DFT results

crystal; case; theory; remark; core-level C 1s binding-energy shift (relative to C bonded to H, 2 C and Hf in gaseous Hf(MeCp)2Me(OMe), 1.42, 1.42 and 2.50 Å from its heavy neighbours) [eV]
SiO2(101) (α-cristobalite, single SiOH: 4.9 nm⁻²); "C atom (in C8H13HfO; bonded to H, 2 C and Hf; one of 4 alike) of the adsorbed product of the step O-H* + Hf(MeCp)2Me(OMe) → O-Hf(MeCp)Me(OMe)* + MeCpH, θ = 0.61 nm⁻²"; PBEsol ΔSCF on r2SCAN+rVV10 geometries; "not checked against measurements; the product may have lower forms"; 0.24